* CuGeInO₆Sn (R3): LDA electronic DOS in a window of about ±0.4 eV centered on the Fermi energy 0.125 states/eV per atom